According to PBEsol (partly with r2SCAN force constants) + T-matrix and Boltzmann transport, aluminum-site antimony in wurtzite AlN (P6$_3$mc) (charge +2, no free-carrier scattering, 1e20 defects/cm³) (remark: the same calculation in r2SCAN missed its lab check on dopants that give free carriers; the defect's scattering is probably a little low) has a lattice thermal conductivity at 300 K (perpendicular to c) of 117 W/(m K) and a lattice thermal conductivity at 300 K (along c) of 116 W/(m K). At the r2SCAN + T-matrix and Boltzmann transport level, indium-site germanium in zinc-blende InAs (charge +1, no free-carrier scattering, 1e20 defects/cm³) (remark: this method missed its lab check on dopants that give free carriers; the defect's scattering is probably a little low; the host's gap nearly or wholly closes in this functional) shows a lattice thermal conductivity at 300 K (free paths limited by boundaries to 20 nm) of 2.92 W/(m K), a lattice thermal conductivity at 300 K (free paths limited by boundaries to 100 nm) of 6.19 W/(m K) and a lattice thermal conductivity at 300 K (free paths limited by boundaries to 1000 nm) of 12.5 W/(m K).